Computed values

CaH2CdO2Cl2 in P3m1, No. 156 by LDA (remark: doubtful) → hole mass (harmonic mean over directions) 1.644 m_e
Tl2PdHgCl6 in C2/m, No. 12 by HSE → calculated band gap 2.8 eV
In3Ga2Al2P7 in R3m by GGA-PBEsol → energy of formation -0.3 eV/atom
TaIr in P4/mmm by vdW-DF3-opt2 (remark: doubtful: it includes the strain energy of another functional's geometry) → energy of formation -0.6 eV/atom
Sr2Y2O5 in C2/m, No. 12 by HSE → calculated smallest direct gap 4.908 eV
LaSe2 in Immm, No. 71 by r²SCAN (remark: without LO-TO splitting) → top optical phonon 288 cm-1
MnFe7 in Fm-3m, on the lattice of MnNi7 by TM → net moment 1.0 μB/atom
rutile VO2, at 5 gigapascals by LDA → net moment 0.0 μB/atom
LaYPd2O5 in Pm by GGA-PBEsol (remark: doubtful) → hole mass (harmonic mean over directions) 4.518 m_e
Mn3FeNi2 in P4/mmm, No. 123 by optB86b-vdW → calculated band gap 0.0 eV
La4N3 in I4/mmm, No. 139 by SevenNet-0 (machine-learned potential) → elastic constant C44 31.32 GPa, Poisson's ratio (Hill average) 0.349, longitudinal speed of sound in a polycrystal 4.384 km/s, transverse speed of sound in a polycrystal 2.109 km/s, elastic Debye temperature 255.0 K
Ti4MoWC4 in Pm, No. 6, -1.5% (001) biaxial strain by PET-MAD-S 1.6 (machine-learned potential) → volume 11 Å³/atom